{"formula": "BaMgS₂O₈", "sg": "R3̄", "case": "Te atom occupying a S lattice site (Te_S), 1 out of 8", "xc": "HSE06", "calculated largest spacing between adjacent energy levels near the Fermi level [eV]": 5.322, "calculated energy gap between occupied and unoccupied states [eV]": 5.322}
{"formula": "Ba₆Pt₂Au", "sg": "P3̄1m", "xc": "HSE06", "remark": "doubtful: it includes the strain energy of another functional's geometry", "enthalpy of formation [eV atom⁻¹]": -0.7}
{"formula": "Sc₃MnS₄", "sg": "Pm3̄m", "xc": "HSE06", "magnetic moment [μB per atom]": 0.4}
{"formula": "ordered Ge₀.₇₅Si₀.₂₅", "sg": "R3m", "case": "As atom occupying a Ge lattice site (As_Ge) (site 4 of 12), 1 out of 36", "xc": "r2SCAN", "remark": "doubtful", "calculated largest spacing between adjacent energy levels near the Fermi level [eV]": 0.393}
{"formula": "In₂AlAs₃", "sg": "C2", "xc": "r2SCAN", "calculated E_g [eV]": 0.8}
{"formula": "Pb₃CdSnS₅(112̄0) slab", "sg": "R3m", "case": "t_film = 8.2 Å", "xc": "mBEEF", "IP [eV]": 5.0}
{"formula": "α-Sr2CrO4", "sg": "I4/mmm", "xc": "AM05", "magnetic moment [μB per atom]": 0.3}
{"formula": "Sc₂IrAl", "sg": "Fm3̄m", "xc": "HSE06", "electronic density of states near the Fermi level (within about 0.4 eV) [states/eV per atom]": 0.268}
{"formula": "RbAuC₂", "sg": "P4/mmm", "case": "Na atom occupying a Rb lattice site (Na_Rb), 1 out of 8", "xc": "optB88-vdW", "remark": "doubtful: it includes the strain energy of another functional's geometry", "energy of substitution [eV]": 0.7}
{"formula": "Ga₄NP₂As(010) slab", "sg": "Cm", "case": "t_film = 7.4 Å", "xc": "r2SCAN", "specific surface energy [J/m²]": 0.7}
{"formula": "ordered Ba₂.₅Sr₂.₅Mg", "sg": "C2/m", "case": "neutral Sr vacancy defect (Vac_Sr) (12-fold site), pure-element reservoirs, 36-atom supercell", "xc": "HSE06", "remark": "doubtful: it includes the strain energy of another functional's geometry", "ΔE_f [eV]": 0.9}
{"formula": "BaRh₂GaAs(100) slab", "sg": "I4mm", "case": "t_film = 8.4 Å", "xc": "r2SCAN+SOC", "electronic density of states near the Fermi level (within about 0.2 eV) [states/eV per atom]": 0.522}
{"formula": "Cu4Zn2Si2TeSe7", "sg": "P1", "xc": "PET-OMAD-S (machine-learned potential)", "compression modulus [GPa]": 68}
{"formula": "Zr₂NbSb", "sg": "P4/mmm", "xc": "PET-OMat-S (machine-learned potential)", "C44 [GPa]": 42.58, "VRH Poisson's ratio": 0.318, "v_L (polycrystal) [km s⁻¹]": 4.794, "transverse sound velocity v_t of the polycrystalline aggregate [km s⁻¹]": 2.475, "Debye characteristic temperature from elastic data [K]": 297.8}
{"formula": "gahnite (ZnAl₂O₄)", "case": "Sc atom occupying an Al lattice site (Sc_Al), 1 out of 16", "xc": "MS2", "calculated largest spacing between adjacent energy levels near the Fermi level [eV]": 4.228, "calculated energy gap between occupied and unoccupied states [eV]": 4.228}
{"formula": "Ti₂TaRh₃(110) slab", "sg": "P4/mmm", "case": "t_film = 6.2 Å", "xc": "PBEsol", "WF [eV]": 4.3}
{"formula": "Sc2PtSn", "sg": "P21/m", "case": "(010) surface, 6.6 Å film", "xc": "PBEsol", "specific surface energy [J/m²]": 1.4}
{"formula": "La₄GeAsS₂", "sg": "P2/m", "case": "neutral La vacancy defect (Vac_La) (next to 1 As, 2 Ge and 3 S), pure-element reservoirs, 32-atom supercell", "xc": "optPBE-vdW", "remark": "doubtful: it includes the strain energy of another functional's geometry", "ΔE_f [eV]": 4.3}
{"formula": "CuHg₂GaTe₂S₂", "sg": "C2", "xc": "r2SCANh", "remark": "doubtful: it includes the strain energy of another functional's geometry", "mixing energy relative to CuHg₂GaS₄ and CuHg₂GaTe₄ in the I4̄2m structure [meV/atom]": 22.34}
{"formula": "Sr₂YSbO₆(112̄0) slab", "sg": "R3̄", "case": "t_film = 8.8 Å", "xc": "HSE06", "calculated E_g [eV]": 4.0}
{"formula": "TaMo3Se7Te", "sg": "P3m1", "case": "P substituting for Te, 1 in 4", "xc": "r2SCAN+D3(BJ)", "remark": "doubtful: the cells may differ in a second way, such as a distortion that only some of them made, so their differences needn't come from the stated change", "electronic density of states near the Fermi level (within about 0.4 eV) [states/eV per atom]": 0.299}
{"formula": "ScAg₈(110) slab", "sg": "I4/mmm", "case": "t_film = 12.2 Å", "xc": "HSE06", "calculated E_g [eV]": 0.0}
{"formula": "MnBiSe₂I", "sg": "C2/m", "case": "Hf atom occupying a Bi lattice site (Hf_Bi), 1 out of 6", "xc": "HSE06", "remark": "not the ground state", "calculated largest spacing between adjacent energy levels near the Fermi level [eV]": 1.429, "net spin magnetic moment per cell [Bohr magnetons]": 29, "largest atomic spin magnetic moment [Bohr magnetons]": 4.560}
{"formula": "Rh2ZnSn4", "sg": "R-3m", "case": "Cu substituting for Zn, 1 in 4", "xc": "r2SCAN", "energy of substitution [eV]": 0.3}